{"compound": "Na2UTe2O10(100) slab", "space_group": "C2/m", "method": "r2SCAN+rVV10", "χ (semilocal DFT) [eV]": 3.10, "ionisation energy I at the semilocal level [eV]": 5.51}